Formula  Symmetry  Case  Method  Remark  Result
Ag1 Au1 O2 Sn1  C2/c  -  DFT (PBEsol)  -  me* 0.41 m₀
Br2 Cr1 F1 In1  P4/mmm  -  DFT (PBEsol)  -  net magnetization 0.80 Bohr magnetons per atom
ordered PbSe₀.₅S₀.₅  P4/nmm  superlattice period 2 + 2  PET-MAD-S 1.6 (machine-learned potential)  -  V/N 28.2 Å3/atom
tetragonal LaVO₄  I4₁/amd  -  HSE06+BSE  doubtful  EB of the lowest-lying direct exciton 1.072 eV; lowest dipole-allowed exciton energy 3.954 eV; real part of the complex refractive index at 589 nm with excitonic effects 2.113
Ba1 K1 Sb1  P6₃/mmc  -  HSE06 hybrid DFT  -  formation enthalpy -0.94 eV atom⁻¹
Pu1 Sn2  P6/mmm  -  PBEsol+SOC  -  calculated bandgap energy 0.00 eV
Ag2 Fe1 Hf1 Zn2  P-4m2  superlattice period 2 + 2  SevenNet-0 (machine-learned potential)  -  B0 126 GPa
Ca4 Cd1 Pb1 Sn1  R-3m  superlattice period 2 + 2  WC  -  formation enthalpy -0.60 eV atom⁻¹
Bi1 Cs2 Pd1 Sb1  C2/m  superlattice period 2 + 2  r2SCAN meta-GGA  doubtful  directionally averaged hole effective mass (harmonic mean) 1.213 m₀
Li4SiGeTe6  Pmm2  2 + 2 superlattice  r2SCAN meta-GGA  -  V/N 30.0 Å3/atom
Sc6Ru4FeCo  Pmmm  1 + 1 superlattice  HISS  -  net magnetization 0.24 Bohr magnetons per atom
B1 Se1  -  2D form  r2SCAN+rVV10  -  electron affinity χ 2.91 eV